ordered BiSeI₀.₂₅Br₀.₇₅ [Cm, monoclinic]; r²SCAN+D4 (remark: doubtful: it includes the strain energy of another functional's geometry); heat of formation: -0.7 eV/atom
Ti₂TaHfN₄ [Pmmm, orthorhombic]; PET-MAD-S 1.6 (machine-learned potential); heat of formation: -1.7 eV/atom
BaCa3Sn2Bi2 [Fmmm]; GGA-PBEsol; heat of formation: -0.7 eV/atom
EuMg2Ag [Cmcm]; r²SCAN; heat of formation: -0.2 eV/atom
Ru₃NbSi₄ [R3, rhombohedral]; r²SCAN+SOC; heat of formation: -0.6 eV/atom
tin dioxide [Pbca, orthorhombic]; MACE-MPA-0 (machine-learned potential); heat of formation: -1.7 eV/atom; vs experimental value: SnO2 (tetragonal, P42/mnm): formation enthalpy = -580.7 kJ/mol (298 K)
scandium arsenate [Cmmm, orthorhombic]; GGA-PBEsol; heat of formation: -2.2 eV/atom
SnTeSe [Pmn2₁, orthorhombic]; r²SCAN; heat of formation: -0.1 eV/atom
Zr₂HfN₂ [Immm, orthorhombic]; MS-B86bl; heat of formation: -1.4 eV/atom
ordered HgS₀.₂Se₀.₂Te₀.₆ [R3m, rhombohedral]; SOGGA; heat of formation: -0.1 eV/atom
ordered Hf₀.₂₅Zr₀.₇₅Se₁.₅Te₀.₅ [P3m1, trigonal]; rVV10; heat of formation: -1.2 eV/atom
ordered Ba₀.₅Sr₀.₂₅Ca₀.₂₅S [P2/m, monoclinic]; HSE; heat of formation: -2.3 eV/atom
Ag₈ScZr [P4/m, tetragonal]; MACE-MPA-0 (machine-learned potential); heat of formation: -0.1 eV/atom
RbAgSeTe2 [C2/c]; r²SCAN; heat of formation: -0.5 eV/atom
Al₉TaTi₂ [Fmmm, orthorhombic]; HSE (remark: doubtful: it includes the strain energy of another functional's geometry); heat of formation: -0.4 eV/atom
MnVSi₂ [F-43m, cubic]; LDA; heat of formation: -0.1 eV/atom
ordered GaP₀.₅As₀.₂₅Sb₀.₂₅ [P3m1, trigonal]; HSE; heat of formation: -0.4 eV/atom
Ga₆InP₅As₂ [R3m, rhombohedral]; r²SCAN; heat of formation: -0.5 eV/atom
Bi₄InTl₃Ba₄ [Cm, monoclinic]; rev-vdW-DF2 (remark: doubtful: it includes the strain energy of another functional's geometry); heat of formation: -0.6 eV/atom
CuCd2GaTe4 [I-42m]; r²SCAN; heat of formation: -0.4 eV/atom
YTeBr [Pmmn, orthorhombic]; r²SCAN+D3(BJ); heat of formation: -2.0 eV/atom
La3SbTe2 [Immm]; OFR2 (remark: doubtful: it includes the strain energy of another functional's geometry); heat of formation: -1.7 eV/atom
CdO [P63/m]; GAM; heat of formation: -0.9 eV/atom; vs experimental value: CdO (monteponite, Fm-3m): formation enthalpy = -258.2 kJ/mol, or -1.338 eV/atom
ScGaMgSe₂Te₂ [C2, monoclinic]; vdW-DF; heat of formation: -1.0 eV/atom